Calculated properties

ordered Hf0.5Ti0.5C [R-3m], dilute limit of Ni doping by r²SCAN -> solution enthalpy ΔH_sol of nickel 1.42 eV, Ni solution enthalpy at saturation 1.70 eV, change in crystal volume on incorporating a single nickel impurity 8.6 Å3
Mn3Ge5 [P-4n2], dilute limit of Ni doping by r²SCAN -> solution enthalpy ΔH_sol of nickel -0.33 eV, Ni solution enthalpy at saturation 0.36 eV, change in crystal volume on incorporating a single nickel impurity -3.3 Å3
Zr3InN [Cmcm], dilute limit of Ni doping by r²SCAN -> solution enthalpy ΔH_sol of nickel -0.13 eV, Ni solution enthalpy at saturation 0.96 eV, change in crystal volume on incorporating a single nickel impurity -9.9 Å3